Simulation summary

## K3InP2 [Ibam]
optB86b-vdW results
computed band gap E_g: 0.78 eV

## MgCu2SiSe4 [Pmn21], +2.25% shear strain between [010] and [100]
B3LYP results
computed smallest direct gap: 2.457 eV

## orthorhombic CoMnNi4 [#25]
MEAM (force field) results
shear modulus (VRH average): 78.59 GPa
VRH Young's modulus: 206.6 GPa
Voigt-Reuss-Hill Poisson ratio ν_VRH: 0.314
v_L (polycrystal): 5.805 km/s
S-wave velocity of the polycrystalline material: 3.020 km/s
Debye temperature from elastic constants: 449.7 K

## cubic CHfN3Ti3 [#221]
PET-OMAD-S (machine-learned potential) results
B_0: 251 GPa